With PET-OMat-S (machine-learned potential), we obtain for trigonal ZrSiC2 [P3m1] an average volume per atom of 13.5 Å³/atom.

With PET-OMat-S (machine-learned potential), we obtain for tetragonal intermetallic YFe2Sn2 [I4/mmm] an average volume per atom of 20.5 Å³/atom.

With PET-OMAD-S (machine-learned potential), we obtain for trigonal ordered Zr0.5Ti2.5C2 [P3m1] an average volume per atom of 12.6 Å³/atom.

With HSE06+D3(BJ), we obtain for rhombohedral platinum palladium telluride (Pt3PdTe8) [R-3m] an electronic density of states near the Fermi level (within about 0.4 eV) of 0.243 states/eV per atom.